With HSE, we obtain for MnGaF3 (R3m) a volume per atom of 15.3 Å³ per atom.